Computed values

At the DFT-r2SCAN level, Pd14PtAg in Amm2 shows a palladium 4d density of states at the Fermi energy per eV per palladium atom of 1.19, a platinum 5d density of states at the Fermi energy per eV per platinum atom of 1.38 and a silver 4d density of states at the Fermi energy per eV per silver atom of 0.14.